{"formula": "ordered Cd0.5Hg0.5BeTe2", "sg": "P3m1", "xc": "DFT-PBE", "volume per atom [Å³ per atom]": 29.1}